Computed values

Crystal	Space group	System	Functional	Remark	Calculated electronic band gap [eV]
In3AlAs3Sb	Pmm2	-	HSE06	-	0.69
La2S2Se	Immm, #71	-	r2SCAN	-	2.53
VOCl2Br	C2/m, #12	in the TaOCl2Br lattice	GW (G₀W₀@r2SCAN)	-	2.31
BaSrCd4N4	C2/m, #12	-	r2SCAN+rVV10	doubtful: the gap is so narrow that the bands may be crossed or inverted	0.04
La2Te2S	R-3m	-	r2SCAN+rVV10	-	1.31
In3Al4P7	R3m, #160	+3.6% [1-100] uniaxial strain, lateral dimensions fixed	PBEsol	-	1.18
Ge3Sn6C	R3m, #160	pressure: 3 GPa	HSEsol	-	0.00
SrRu2Ge2	I4/mmm, #139	-	rev-vdW-DF2	-	0.00
MgB2GeN4	I-42m, #121	-1.2% strain applied along the [100] axis	HSE06	-	4.38
Ga2Y3N5	R3m, #160	-	HSE12+SOC	-	2.41
MnCu8	I4/mmm, #139	in the MnPt8 lattice	PBEsol	-	0.00
TiNi5	Cmmm, #65	-2% strain applied along the [001] axis	PBEsol	-	0.00